At the SevenNet-0 (machine-learned potential) level, trigonal TaCrN in P31m, trigonal shows a ΔH$_f$ of -0.67 eV per atom.

According to PBEsol, rhombohedral Sr$_2$Bi$_2$NiTe$_2$O$_{12}$ in R$\bar{3}$, rhombohedral has a ΔH$_f$ of -1.62 eV per atom.

According to r2SCAN, orthorhombic Hf$_2$ZrPt$_3$Al$_3$ in Amm2, orthorhombic has a ΔH$_f$ of -1.14 eV per atom.

At the PBEsol level, Cd3HgS3Se in Cm shows a ΔH$_f$ of -0.51 eV per atom.

At the PBEsol level, tetragonal La$_2$IrRhB$_2$N$_2$ in P$\bar{4}$m2, tetragonal shows a ΔH$_f$ of -1.18 eV per atom.

At the PET-OMat-S (machine-learned potential) level, orthorhombic Ir$_2$Co$_4$Pt in Imm2, orthorhombic shows a ΔH$_f$ of 0.00 eV per atom.

According to PBEsol, TaSn2 in Fddd has a ΔH$_f$ of -0.10 eV per atom.

According to PBEsol, tetragonal Sc$_4$O$_5$ in I4/m, tetragonal has a ΔH$_f$ of -3.34 eV per atom.

According to r²SCAN+rVV10, hexagonal La$_2$NiCuGe$_2$ in P$\bar{6}$m2, hexagonal has a ΔH$_f$ of -0.75 eV per atom.

At the HSE06 level, hexagonal La$_3$GdCd$_{12}$ in P$\bar{6}$m2, hexagonal (remark: doubtful: it includes the strain energy of another functional's geometry) shows a ΔH$_f$ of -0.33 eV per atom.

According to PET-MAD-S 1.6 (machine-learned potential), cubic Hf$_3$Zn$_3$N in Fd$\bar{3}$m, cubic has a ΔH$_f$ of -0.82 eV per atom.

According to PBEsol, trigonal LiYCu$_2$P$_2$ in P$\bar{3}$m1, trigonal has a ΔH$_f$ of -0.86 eV per atom.

According to r2SCAN, Ta2Pd in P4/nmm has a ΔH$_f$ of -0.27 eV per atom.

At the MS-PBEl level, NbCoP in Pnma (remark: doubtful: it includes the strain energy of another functional's geometry) shows a ΔH$_f$ of -0.88 eV per atom.

At the PET-OMat-S+D3(BJ) (machine-learned potential) level, monoclinic Sb$_4$STe$_5$ in Pm, monoclinic shows a ΔH$_f$ of -0.15 eV per atom.

According to PBEsol, SrCa3Si2 in Pmc21 has a ΔH$_f$ of -0.47 eV per atom.

According to LDA, rhombohedral HfTa$_2$NbC$_4$ in R3m, rhombohedral (remark: doubtful: it includes the strain energy of another functional's geometry) has a ΔH$_f$ of -0.82 eV per atom.

At the HSE06 level, rhombohedral Ga$_2$Al$_3$PAs$_4$ in R3m, rhombohedral shows a ΔH$_f$ of -0.57 eV per atom.

At the SG4 level, La4RuAu in C2/c (remark: doubtful: it includes the strain energy of another functional's geometry) shows a ΔH$_f$ of -0.35 eV per atom.

Measurements on In2O3 (Ia-3) find a formation enthalpy of -907.1 kJ/mol (298 K). According to PBEsol, monoclinic indium oxide in C2/m, monoclinic has a ΔH$_f$ of -1.59 eV per atom.

At the SevenNet-0 (machine-learned potential) level, Ta6SnPb in F4132 shows a ΔH$_f$ of 0.07 eV per atom.

According to HSE06, tetragonal Y$_2$RhAl$_4$Ge$_2$ in I4/mmm, tetragonal (remark: doubtful: it includes the strain energy of another functional's geometry) has a ΔH$_f$ of -0.89 eV per atom.

According to vdW-DF-cx, TiPt4 in Imma (remark: doubtful: it includes the strain energy of another functional's geometry) has a ΔH$_f$ of -0.66 eV per atom.

At the SevenNet-l3i5 (machine-learned potential) level, tetragonal TaNb$_8$ in I4/mmm, tetragonal shows a ΔH$_f$ of 0.00 eV per atom.